Simulation summary

With r²SCAN+rVV10, we obtain for an antiparallel bilayer of MoS2 with its upper layer shifted 5/12 of the cell's long diagonal from AbA AcA stacking (sites lettered from the bottom, anions in capitals, AbA BaB is at 1/3) (remark: not checked against measurements) a relative energy with respect to AbA BaB stacking of 9.26 meV per unit cell and a vertical distance between the nearest atomic planes of adjacent layers of 3.174 Å.
With HSE06-D3(BJ) on r²SCAN+rVV10 geometries, we obtain for a bilayer of MoSSe (S-Mo-Se from the bottom) on WSe2 midway between AbA BaB and AbA CbC stacking (sites lettered from the bottom, anions in capitals, strained to a common lattice) (remark: not checked against measurements; sensitive to the layer spacing, which this method didn't relax) a relative energy with respect to AbA BaB stacking of 34.46 meV per unit cell.
Calculations on monolayer H-WSTe (Te–W–S, Te side down) stacked on monolayer MoSe$_2$ in the AbA CbC configuration (sites lettered from the bottom, anions in capitals, strained to a common lattice) with HSE06-D3(BJ) on r²SCAN+rVV10 geometries (remark: not checked against measurements; sensitive to the layer spacing, which this method didn't relax) yield a relative energy with respect to AbA BaB stacking of 63.00 meV per unit cell.
With DFT (LDA), we obtain for a bilayer of WSSe (Se-W-S from the bottom) on MoSSe (Se-Mo-S from the bottom) midway between AbA BaB and AbA CbC stacking (sites lettered from the bottom, anions in capitals, strained to a common lattice) (remark: not checked against measurements) a relative energy with respect to AbA BaB stacking of 30.46 meV per unit cell, a vertical distance between the nearest atomic planes of adjacent layers of 3.158 Å and a change in electrostatic potential from the bottom vacuum to the top vacuum of -1272.4 mV.
Calculations on an antiparallel bilayer of MoSe2 on WSe2 in AbA AcA stacking (sites lettered from the bottom, anions in capitals, strained to a common lattice) with DFT (LDA) (remark: not checked against measurements) yield a relative energy with respect to AbA BaB stacking of 75.28 meV per unit cell, a vertical distance between the nearest atomic planes of adjacent layers of 3.755 Å and a change in electrostatic potential from the bottom vacuum to the top vacuum of -18.9 mV.
Calculations on a bilayer of WSSe (Se-W-S from the bottom) on WSe2 in AbA AcA stacking (sites lettered from the bottom, anions in capitals, strained to a common lattice) with DFT (LDA) (remark: not checked against measurements) yield a relative energy with respect to AbA BaB stacking of 72.13 meV per unit cell, a vertical distance between the nearest atomic planes of adjacent layers of 3.770 Å and a change in electrostatic potential from the bottom vacuum to the top vacuum of -686.1 mV.
With rev-vdW-DF2 in Quantum ESPRESSO on VASP's geometries, we obtain for a bilayer of H-WSTe (S-W-Te from the bottom) on WSe2 midway between AbA BaB and AbA CbC stacking (sites lettered from the bottom, anions in capitals, strained to a common lattice) (remark: not checked against measurements; sensitive to the choice of valence shells) a relative energy with respect to AbA BaB stacking of 18.92 meV per unit cell.
Calculations on the MoSSe/MoSe$_2$ heterobilayer with AbA CbC stacking (top layer Se-Mo-S from the bottom up) (sites lettered from the bottom, anions in capitals, strained to a common lattice) with r²SCAN+rVV10 (remark: not checked against measurements) yield a relative energy with respect to AbA BaB stacking of 22.05 meV per unit cell, a vertical distance between the nearest atomic planes of adjacent layers of 3.380 Å, a change in electrostatic potential from the bottom vacuum to the top vacuum of -723.9 mV, an interlayer shear frequency ω$_S$ in the rigid-layer model of 11.9 cm^-1, an interlayer breathing frequency ω$_{LB}$ in the rigid-layer model of 27.8 cm^-1 and a Δn$_e$ transferred from the lower to the upper layer of -0.21 ×10¹² cm⁻².
With optB86b-vdW, we obtain for a bilayer of MoSSe (S-Mo-Se from the bottom) on MoSSe (Se-Mo-S from the bottom) midway between AbA BaB and AbA CbC stacking (sites lettered from the bottom, anions in capitals) (remark: not checked against measurements; sensitive to the choice of valence shells) a relative energy with respect to AbA BaB stacking of 17.65 meV per unit cell and a vertical distance between the nearest atomic planes of adjacent layers of 3.137 Å.
With DFT (LDA), we obtain for a bilayer of WSSe (Se-W-S from the bottom) on WSSe (S-W-Se from the bottom) midway between AbA BaB and AbA CbC stacking (sites lettered from the bottom, anions in capitals) (remark: not checked against measurements) a relative energy with respect to AbA BaB stacking of 34.46 meV per unit cell and a vertical distance between the nearest atomic planes of adjacent layers of 3.310 Å.
With HSE06-D3(BJ) on r²SCAN+rVV10 geometries, we obtain for a bilayer of H-MoSTe (Te-Mo-S from the bottom) on MoSe2 midway between AbA BaB and AbA CbC stacking (sites lettered from the bottom, anions in capitals, strained to a common lattice) (remark: not checked against measurements; sensitive to the layer spacing, which this method didn't relax) a relative energy with respect to AbA BaB stacking of 54.14 meV per unit cell.
With optB86b-vdW, we obtain for an antiparallel bilayer of H-MoTe2 midway between AbA BaB and AbA CbC stacking (sites lettered from the bottom, anions in capitals) (remark: not checked against measurements; sensitive to the choice of valence shells) a relative energy with respect to AbA BaB stacking of 40.56 meV per unit cell and a vertical distance between the nearest atomic planes of adjacent layers of 3.630 Å.
Calculations on an antiparallel bilayer of WS2 in AbA CbC stacking (sites lettered from the bottom, anions in capitals) with r²SCAN+rVV10 (remark: not checked against measurements) yield a relative energy with respect to AbA BaB stacking of 17.37 meV per unit cell.
With HSE06-D3(BJ) on r²SCAN+rVV10 geometries, we obtain for an antiparallel bilayer of MoSe2 in AbA CbC stacking (sites lettered from the bottom, anions in capitals) (remark: not checked against measurements; sensitive to the layer spacing, which this method didn't relax) a relative energy with respect to AbA BaB stacking of 30.76 meV per unit cell.
Calculations on an antiparallel bilayer of H-WTe2 on H-MoTe2 midway between AbA BaB and AbA CbC stacking (sites lettered from the bottom, anions in capitals, strained to a common lattice) with DFT (LDA) (remark: not checked against measurements) yield a relative energy with respect to AbA BaB stacking of 53.89 meV per unit cell, a vertical distance between the nearest atomic planes of adjacent layers of 3.559 Å and a change in electrostatic potential from the bottom vacuum to the top vacuum of 39.4 mV.